First-principles data

CH2CHCH on the (111) surface of platinum by rev-vdW-DF2 → minimum bond length from adsorbed-species carbon to surface platinum 2.03 Å, C–H bond length in the adsorbate 1.10 Å, maximum C-C bond length within the adsorbate 1.50 Å